Formula & System & Theory & Remark & Initial-state oxygen 1s core-electron binding energy minus its mean value in the film without defects [eV] & O 1s binding energy shift without final-state effects, relative to the same atom in the absence of the defect [eV] \\
\hline
a-InGaZnO4 (cooling rate 3 K/ps) & O atom (of a hydroxyl; neighbours Ga at 1.97 Å (which has 4 O), In at 2.23 Å (5 O), In at 2.58 Å (6 O); H at 0.993 Å; 0.99 Å from the defect) at interstitial H (charge -1; as a hydroxyl; nearest metals Ga at 2.3 Å, Ga at 2.5 Å, In at 2.7 Å, In at 2.9 Å and Ga at 2.9 Å) & DFT-r2SCAN & not checked against measurements; a learned potential made the glass; it may ionize in a larger cell; metals trap two of the electrons, and in HSE06 such forms are almost never as stable as charge +1; includes a lasting rearrangement of the glass; without the cell's charged background, about 0.2 eV higher per unit of positive charge; with the core hole its sign may differ & 1.23 & 0.38 \\